| crystal | symmetry | system | theory | remark | result |
|---|---|---|---|---|---|
| a-InGaZnO4 at a low density of 5.53 g/cm³ | - | nearest metal to an H on metal at interstitial H (charge -1) | HSE06 ΔSCF on r2SCAN geometries | not checked against measurements; a learned potential made the glass; without the cell's charged background, about 0.2 eV higher per unit of positive charge; some sites include a lasting rearrangement of the glass; most sites probably have a lower form | min. ΔBE(Zn 2p) (15 Zn sites, vs. mean Zn BE of the defect-free film) -0.56 eV; Zn 2p BE shift vs. the defect-free film's Zn mean (highest of 15 sites occupied by Zn) 0.51 eV; relative Zn 2p binding energy (Zn mean in the defect-free film set to zero), mean across the 8 sites with 3 O + 1 H coordination -0.15 eV; relative Zn 2p binding energy (Zn mean in the defect-free film set to zero), mean across the 6 sites with 4 O + 1 H coordination 0.05 eV |
| gas-phase reaction Si(OCH3)3(CH2CH2CH3) + C6H5OH → Si(OCH3)2(OC6H5)(CH2CH2CH3) + CH3OH | - | second reactant: a molecular model of a phenolic hydroxyl; surface modeled: an oxidised carbon mask, or a resist | ωB97M-V//ωB97X-D3(BJ) | - | κ_Eck at 100 °C for the highest-lying TS 1.1; κ_Eck at 200 °C for the highest-lying TS 1; κ_Eck at 300 °C for the highest-lying TS 1; κ_Eck at 400 °C for the highest-lying TS 1 |
| zincblende InP | F-43m, #216 | substitutional Ta on the In site, under the most favourable growth conditions for the dopant, Δμ_Ta = -1.86 eV and Δμ_In = -0.48 eV relative to the elemental phases | r2SCAN+rVV10 with HSE06 band edges | not checked against measurements | E_f(q = +2, E_F = E_VBM) 1.38 eV; E_f(q = +1, E_F = E_VBM) 1.96 eV; E_f(q = 0, E_F = E_VBM) 2.87 eV; E_f(q = -1, E_F = E_VBM) 4.83 eV; formation energy (E_F = E_g/2) 2.66 eV |
| gas-phase reaction SbEtCl2 → SbCl2 + Et | - | - | ωB97M(2)//PBE0-D3(BJ) | - | ΔH_diss(298 K) of the bond 243.7 kJ mol⁻¹ |
| clean Ru(0001) surface | - | reaction [C2H3O2]* + HfI4 → I* + [C2H3O2]HfI3* at a full inhibitor layer of acetic acid (bound by AcOH → C2H3O2* + ½ H2; 7.6 per nm²), less one molecule per cell,, 1.57 nm² supercell, gas pressure 10 Pa | transition-state theory on r2SCAN+rVV10 | not checked against measurements; a higher saddle may lie on the way; from a constrained structure, not a true saddle; the top may be a constrained point on the way into the layer; with estimated vibrations | log10 of the attempt frequency for reaction from the adsorbed state in s⁻¹ at 250 °C 13.0; log10 of the first-order rate constant for reaction of the adsorbed species, in s⁻¹, at 250 °C 6.6 |
| the gas-phase dissociative ionization e⁻ + COCl2 → CCl2 + O⁺ + 2 e⁻ | - | - | r2SCAN-D4//ωB97X-D3(BJ) | not checked against measurements | thermochemical threshold at 0 K 21.01 eV |
| the Σ3 (112)[1-10] symmetric tilt grain boundary in rock-salt TiC | - | - | RPBE | not checked against measurements | GB energy 1.645 J/m2 |
| Si4O5N2 in non-crystalline form | - | one NO molecule, one simulation cell's bottleneck, Si8N3O5 ring, centered 1.97 Å from the closest atom of the pristine glass, closest contact O···O = 2.41 Å | r2SCAN+rVV10 | a learned potential made the glass; the search can miss sites where the gas takes an electron or reacts | length of the diffusive jump over the energy barrier 3.6 angstrom; maximum net host-atom displacement Δr_max for the jump 0.6 angstrom; barrier height of that single hop above the higher of its two minima, at coarser numerical settings 0.19 eV; migration energy E_m for that individual jump from its deeper side, computed with coarser settings 0.89 eV |
| dissociative electron attachment to gas-phase SnH3(NCO) yielding H⁻ and SnH2(NCO) | - | - | CCSD(T)//ωB97X-D3(BJ) | not checked against measurements | thermochemical threshold at 0 K 2.46 eV |
| H-saturated Si(100)-2×1 (two H per dimer, one on each Si) | - | gain peak (mostly the antisymmetric C-H stretch of CH3 bonded to N) in the infrared difference spectrum (after less before, reacting groups only, field normal to the surface, 20 cm-1 line width) of the step Si-H* + Hf(NEtMe)4 → Si-Hf(NEtMe)3* + HNEtMe, 1.2 nm² per periodic cell | r2SCAN+rVV10 | the product may have lower forms | harmonic vibrational frequency 3002 cm^-1 |
| gaseous CHF2OCH3 | - | name: difluoromethyl methyl ether | r2SCAN-D4//ωB97X-D3(BJ) | - | first adiabatic ionization energy 10.67 eV |
| vapor-phase elimination of atomic O from TaOCl2 to give TaCl2 | - | - | r2SCAN-D4//ωB97X-D3(BJ) | not checked against measurements; a ground state's spin is unsure | D_0 8.24 eV |
| isolated system of one neutral cobalt atom and one neutral thallium atom | - | lowest-energy state found, zero impact parameter, as a function of c.m. collision energy | scalar-relativistic r2SCAN | not checked against measurements; r2SCAN's free Co atom has a configuration that isn't the lowest in CCSD(T); lacks spin-orbit coupling, which matters here | r_min at 1 eV 1.952 angstrom; r_min at 3 eV 1.843 angstrom; r_min at 10 eV 1.644 angstrom; r_min at 30 eV 1.413 angstrom; r_min at 100 eV 1.139 angstrom |
| the reaction Pt(CH3)2(CO)2(g) + 1/2 Si2H6(g) → PtSi(s) + 2 CO(g) + 3/2 H2(g) + 2 CH3(g) | - | - | RPBE//rev-vdW-DF2 | this method missed its lab check, putting depositions too far uphill | E_elec(products) − E_elec(reactants) 2.70 eV; ΔG_rxn (200 °C, each gas at 1 bar) -0.12 eV; ΔG_rxn (300 °C, each gas at 1 bar) -0.62 eV; ΔG_rxn (400 °C, each gas at 1 bar) -1.13 eV |
| AlCl2 adsorbed on Rh(211) | - | - | r2SCAN+rVV10//rev-vdW-DF2 | the same calculation in rev-vdW-DF2 missed its lab check; some starts fell apart, so it may be short-lived; the slab's lower magnetic state isn't used | formation energy E_f with respect to solid aluminum and gaseous HCl and H2 -5.37 eV |
| methyl-terminated OSG (SiCOH) with Me/Si ≈ 0.67 (Si27C18O45H54 cell) | - | one He atom, bottleneck of one cell, d(center–nearest atom) = 1.77 Å in the unperturbed host, guest–host d_min = 2.18 Å for He···H | PBE0-D3(BJ) on r2SCAN+rVV10 geometries | not checked against measurements; the glass is a bond-switching model | overall permeation barrier along the optimal minimum-energy path (MEP) through the glass, referenced to the isolated gas species 0.06 eV; diffusion activation energy E_D (maximum along the most favourable pathway through the glass, measured from the most stable site) 0.11 eV |
| gaseous ReOCl3⁺ | - | doublet, cation of: trichlorooxorhenium | ωB97X-D3(BJ) | - | maximum Cl–Re–O valence angle 119 degrees |
| a-GaZnO (Ga:Zn = 5:1) | - | Ga atom (neighbours O at 1.90, 1.95, 1.96, 2.00, 2.02 and 2.05 Å; nearest metal Ga at 2.78 Å; 4.7 Å from the defect) at an O vacancy holding one H (charge 0; as H on metal; the missing O was bonded to 3 Ga; nearest metals Ga at 1.6 Å, Ga at 1.8 Å, Ga at 2.3 Å, Ga at 3.4 Å and Ga at 3.5 Å) | r2SCAN meta-GGA | not checked against measurements; a learned potential made the glass; this method's Ga and In couplings were 30 to 70% too small in two measured radicals; the isotropic part lacks core polarization; this form is never the stable one in HSE06 | isotropic component of the ⁶⁹Ga hyperfine coupling tensor 70.9 MHz; smallest-magnitude ⁶⁹Ga A-tensor principal value 68.2 MHz; ⁶⁹Ga hyperfine tensor eigenvalue of second-largest magnitude 68.3 MHz; largest-magnitude principal component of the gallium-69 hyperfine interaction 76.4 MHz |
| isolated slab with 8 metal-atom layers built from bulk ferroelectric Pca21 ZrO2 in the (111) orientation | - | bare slab, in-plane cell relaxed, areas taken before relaxation, polar axis [001] | r2SCAN+rVV10 | this method missed its lab check | deviation of the cation interplanar spacing d_1,2 from its bulk value (planes indexed from the surface with positive polarization charge) 0.0 %; deviation of the cation interplanar spacing d_2,3 from its bulk value (planes indexed from the surface with positive polarization charge) 1.3 %; deviation of the cation interplanar spacing d_3,4 from its bulk value (planes indexed from the surface with positive polarization charge) 1.2 %; deviation of the cation interplanar spacing d_4,5 from its bulk value (planes indexed from the surface with positive polarization charge) 1.2 %; deviation of the cation interplanar spacing d_5,6 from its bulk value (planes indexed from the surface with positive polarization charge) 1.2 %; deviation of the cation interplanar spacing d_6,7 from its bulk value (planes indexed from the surface with positive polarization charge) 1.2 % |
| the reaction RuCp2(g) + 1/2 Si2H6(g) → RuSi(s) + 2 CpH(g) + 1/2 H2(g) | - | - | rev-vdW-DF2 | this method missed its lab check, putting depositions too far uphill | E_elec(products) − E_elec(reactants) -1.41 eV; ΔG_rxn (200 °C, each gas at 1 bar) -2.10 eV; ΔG_rxn (300 °C, each gas at 1 bar) -2.25 eV; ΔG_rxn (400 °C, each gas at 1 bar) -2.40 eV |
| gaseous Si(SiH3)3⁻ | - | singlet, anion of: tris(silyl)silicon | ωB97X-D3(BJ) | - | Hirshfeld charge of the central Si atom -0.31 e; Hirshfeld charge on each silyl ligand -0.23 e |
| alpha-Al2O3 | - | substitutional N on the O site paired with substitutional N on the O site, charge -1, spin 1/2, about C1 symmetry, nucleus: Al with 5 O at 1.87 to 2.01 Å and 1 N at 1.98 Å, 1.98 Å from the atom with the most spin | PBEsol on HSE06 geometries | the sign means little, as η is near 1 | e²qQ/h of ²⁷Al -3.90 MHz |
| amorphous HfO2 with 6.7×10¹⁴ OH/cm² | - | HfCl4 adsorbed on a full inhibitor layer of hexanethiol (bound by HexSH + OH* → C6H13S* + H2O; 4.2 per nm²), 1.19 nm² supercell, gas pressure 10 Pa | transition-state theory on optB88-vdW//r2SCAN+rVV10 | not checked against measurements; one patch of a glass that a learned potential made; the adsorbed precursor has a lower state, perhaps behind a barrier; with estimated vibrations | log10 of the equilibrium fractional coverage by the intact molecule at 250 °C, ignoring reactions -8.0 |
| the reaction Ti(N(CH3)2)2Cl* + AlH(CH3)2Cl* → TiH(N(CH3)2)2Cl* + Al(CH3)2Cl* on Al-terminated Al3Ti(110) | - | - | harmonic transition-state theory on RPBE//rev-vdW-DF2 | only an estimate, as no saddle converged | log10(k_f/s⁻¹) at 200 °C, per site at unit coverages 4.8; log10(k_f/s⁻¹) at 300 °C, per site at unit coverages 6.0; log10(k_f/s⁻¹) at 400 °C, per site at unit coverages 7.0 |
| Al on Ti's site in amorphous TiN | - | mean over sites | PBEsol on r2SCAN geometries | not checked against measurements; a learned potential made the glass; some hops differ from the host atom's; some hops don't start from their lowest state; sites were chosen for an easy hop of the host's atom | binding energy to a neighboring Ti vacancy (positive = attractive) 0.24 eV; activation energy offset from titanium self-diffusion by vacancy hopping (migration energy difference minus vacancy binding energy) -1.02 eV |
| cubic Al2Ca | Fd-3m, #227 | randomly distributed Al vacancies, 9% of Al sites, equivalent to 5.9 per 100 total lattice sites, no thermal vibrations, isotropic average | LDA + Kubo-Greenwood on PBEsol geometries | not checked against measurements | electrical resistivity in the T → 0 limit 56.1 μΩ-cm; residual resistivity per unit defect concentration 9.5 μΩ cm per % of sites |
| hexagonal GaN | - | interstitial F atom paired with a vacant Ga site, charge +1, spin 3/2, about C3v symmetry, nucleus: Ga with 4 N at 1.94 to 1.98 Å, 4.94 Å from the atom with the most spin | HSE06 hybrid DFT | a state with opposed spins is lower; the ground state is unsure; the isotropic part lacks core polarization | principal value of A(⁶⁹Ga) closest to zero -2.21 MHz; middle principal value of A(⁶⁹Ga) by magnitude -3.21 MHz; ⁶⁹Ga A-tensor eigenvalue of largest magnitude -3.21 MHz |
| S substituting for Al at the coincidence interface of Al-terminated θ-CuAl2(001) with O-terminated α-quartz SiO2(0001) | - | 1.08 nm² of interface per solute atom, surface cell ratio 3:5, relative rotation 15°, residual SiO2 strain 3.5% / -0.4% | r2SCAN meta-GGA | this method missed its lab check; an idealized interface, with no sites tried inside the SiO2; the partner has distorted; the fracture surfaces are metastable; the conductor would break within itself first; the bare oxygen-rich face may have a lower form | Rice-Wang change in work of separation per solute atom, solute on the CuAl2 fracture surface (negative if embrittling) -0.13 eV; areal change in work of separation caused by the solute (negative if embrittling), solute on the CuAl2 fracture surface -0.02 J/m2 |
| cluster of 4 Mn atoms on TiN(111) where the next N layer is replaced in full by NH | - | best structure from the search, no reaction with the substrate | DFT (PBEsol) | the same calculation in r2SCAN+rVV10 missed its lab check; rests on an intact structure that is metastable against reacting with the surface; an idealized termination | binding energy per atom relative to isolated adatoms (positive = bound) 0.24 eV; energy to remove one atom from the cluster as an isolated adatom -0.37 eV; E_b = (E_slab + n E_atom − E_cluster/slab)/n 3.15 eV |
| cubic CSi | F-43m, #216 | 1/2⟨110⟩{001} edge dislocation, Burgers vector 1/2⟨110⟩, line along ⟨110⟩, glide plane (001), core structure: 5/7 ring, dipole array with cores 15 Å apart | r2SCAN meta-GGA | not checked against measurements; the crystal between the cell's cores is strongly sheared | length of the shortest silicon-carbon bond at the Si core 1.80 angstrom; longest Si–C bond length in the Si dislocation core 2.18 angstrom; d(Si-Si) at the Si core 2.30 angstrom |
| Cu2O(100) with 5.6 bridging OH per nm² (a model of copper's native oxide) | - | MoCl5 adsorbed on a full inhibitor layer of bis(dimethylamino)dimethylsilane (bound by SiMe2(NMe2)2 + H* → SiC4H12N* + C2H7N; 1.4 per nm²), less one molecule per cell,, 1.43 nm² cell | rev-vdW-DF2//r2SCAN+rVV10 | not checked against measurements | adsorption energy for molecular (undissociated) adsorption, negative if favorable -2.18 eV |
| XeF2 adsorbed on bare RuAl(110) | - | coverage 1.00 per nm², reacted: split into Xe (on Ru), F (on Al) and F (on Al and Ru), 2 Xe-F bonds opened | rev-vdW-DF2 | - | shortest bond length between an F atom of the adsorbate and an Al atom of the surface 1.77 angstrom |